First-principles data

When Cd3Zn3S2Te4 [No. 8] is calculated with PET-OMAD-S (machine-learned potential), the enthalpy of formation is -0.4 eV/atom.

When RbYIn2F6 [No. 146] is calculated with SevenNet-0 (machine-learned potential), the enthalpy of formation is -2.8 eV/atom.

When SbAs3O2S4 [No. 8] is calculated with rVV10, the enthalpy of formation is -0.5 eV/atom.

When Ti3Rh2NiGaAl2 [Amm2] is calculated with mBEEF (remark: doubtful: it includes the strain energy of another functional's geometry), the enthalpy of formation is -0.8 eV/atom.

We ran HSE06 on PdMnO2 [R-3m] (remark: doubtful: the run may have ended in a false, metastable or unconverged electronic or spin state) and found that its enthalpy of formation is -1.2 eV/atom.

When SrCu3Si2 [No. 191] is calculated with vdW-DF2, the enthalpy of formation is 0.0 eV/atom.

When Cu3BiS4 [I-42m] is calculated with r²SCAN, the enthalpy of formation is -0.3 eV/atom.

We ran PET-OMat-S (machine-learned potential) on Ni8Sn [No. 139] and found that its enthalpy of formation is 0.0 eV/atom.